DFT results

Q: What does r2SCAN+rVV10 give for the band of the wag of SiH2 bonded to Cl and O (one mode per cell) at the reacting site after the step O-SiMe3* + SiH2Cl2 → O-SiH2Cl* + SiMe3Cl (earlier: SiMe3(NMe2) binds at O-H and loses NMe2 as HNMe2) on hydroxylated α-cristobalite SiO₂(101) (single silanols, 4.9 OH/nm²) (simulation cell of 1.6 nm²) (remark: such values missed their lab check in r2SCAN+rVV10; the product may have lower forms)?
A: The harmonic wavenumber is 899 cm-1.